Calculated properties

LDA run on Zr4H7O (space group P-43m) (remark: doubtful) finished: electronic density of states near the Fermi level (within about 0.4 eV) = 0.294 states/eV per atom
PBE run on LaRhSi3 (space group I4mm) (remark: doubtful: the average over energy may be far from the value at the Fermi level itself, and can even change the other way) finished: electronic density of states near the Fermi level (within about 0.4 eV) = 0.322 states/eV per atom
LDA run on TaMoSe4 (space group P-6m2), neutral Ta interstitial, 24-atom cell finished: electronic density of states near the Fermi level (within about 0.4 eV) = 0.308 states/eV per atom
PBE run on millerite (NiS) (space group R3m), neutral antisite nickel on the sulfur sublattice, 30-atom cell finished: electronic density of states near the Fermi level (within about 0.4 eV) = 0.591 states/eV per atom